Calculated properties

| formula | symmetry | system | functional | calculated band gap [eV] |
|---|---|---|---|---|
| monoclinic Ag₂CdGeSe₂Te₂ | No. 5 | - | DFT (r2SCAN) | 0.3 |
| LaZrCo2Ge2 | P-3m1 | - | hybrid DFT (HSE06) | 0.0 |
| tetragonal magnesium manganese tin germanide (Mg₄Mn₄Sn₃Ge) | No. 107 | - | hybrid DFT (HSE06) | 0.0 |
| monoclinic In₃GaP₂Sb₂ | No. 5 | - | r2SCAN+D4 | 0.5 |
| tetragonal ordered CuIn₀.₅Ga₀.₅ | No. 123 | - | HSE12s | 0.0 |
| monoclinic PdS₂Cl₂ | No. 12 | - | HSE06+D3(BJ) | 0.2 |
| trigonal barium calcium phosphide (BaCa₂P₂) | No. 164 | - | WC | 1.4 |
| rhombohedral Cu₂Ni₃Sn₂ intermetallic | No. 166 | - | HISS+SOC | 0.0 |
| rhombohedral Ba₂BiSbO₆ | - | 2 GPa | DFT (r2SCAN) | 2.4 |
| tetragonal Na₂SbO₃F | No. 107 | - | hybrid DFT (HSE06) | 3.3 |
| tetragonal sodium silver bromide (NaAg₄Br₅) | No. 139 | biaxial ε_∥ = +1.6%, (001) plane | DFT (r2SCAN) | 1.5 |
| Ru3PtAl4 | Pmmm | on the lattice of Ru3NiAl4 | BLYP | 0.0 |